Calculated properties

Ni14CuGa (Amm2) by r²SCAN → enthalpy of formation -0.03 eV per atom
Hf6MoIn5 (Cmmm) by r²SCAN → enthalpy of formation -0.21 eV per atom